Calculated properties

* antifluorite lithium selenide (space group Fm-3m), neutral Se interstitial (Se_i), 48-atom cell: DFT-PBE max. displacement of host atoms 1.148 Å
* ordered SnS1.4Se0.6 (space group Cm), two-dimensional (2D) nanosheet, 2 layers: optB88-vdW calculated direct band gap 0.942 eV
* Pb3Sn3S3TeSe2 (space group Cm): r2SCAN+rVV10 excess enthalpy over a mechanical mixture of R3m PbSnSSe and R3m PbSnSTe 5.311 meV atom⁻¹
* CsInI2 (space group P-3m1): DFT (r2SCAN) (remark: doubtful: it includes the strain energy of another functional's geometry) ΔHf -1.23 eV per atom
* SrCu2Sb2 (space group P4/nmm), neutral Sb vacancy defect (Vac_Sb) (4-fold site), 30-atom cell: optB88-vdW DOS within ~0.4 eV of EF 0.284 states/eV per atom
* ordered MoS0.5Se1.5 (space group P3m1), neutral Se vacancy defect (Vac_Se) (site 1 of 3), 24-atom cell, from the pure elements: PBE+D3(BJ) defect formation energy 3.00 eV
* Ni2Al5 (space group C2/m): DFT-PBEsol min. internuclear distance 2.455 Å
* MnCoSi(100) surface (space group Pnma), 8.4 Å film: DFT-PBEsol vacuum work function 4.13 eV
* hexagonal gallium(II) sulfide, two-dimensional (2D) nanosheet, 3 layers: vdW-DF2 E_vac − E_CBM 5.05 eV
* PtSeTe (space group P3m1), P atom occupying a Se lattice site (P_Se), 25% P: rev-vdW-DF2 DOS within ~0.4 eV of EF 0.321 states/eV per atom
* CdI2-type platinum dioxide, two-dimensional (2D) nanosheet, 2 layers: DFT (LDA) calculated direct band gap 1.970 eV
* MgZn2SeTe2(100) surface (space group Imm2), 8.5 Å film: DFT-PBEsol E_vac − E_CBM 3.48 eV
* B2NP (space group R3m), (11-20) surface, 8.7 Å film: HSE06@PBE E_vac − E_CBM 4.11 eV
* rock-salt scandium nitride: hybrid DFT (HSE06) calculated direct band gap 1.987 eV [experiment: smallest direct gap = 2.1 eV (rock-salt)]
* SrCu2O2 (space group Fddd), Ag atom occupying a Sr lattice site (Ag_Sr), 1 in 6: DFT-PBE a 7.947 Å, b 8.057 Å, c-axis lattice parameter 9.521 Å, mean distance between the dopant and its 6 nearest neighbours 2.861 Å, atomic volume change ΔΩ/Ω0 0.232 %
* TiMoN2O2 (space group C2/m), (001) surface, 12.6 Å film: DFT (r2SCAN) (remark: doubtful: it includes the strain energy of another functional's geometry) surface energy σ 0.71 J/m2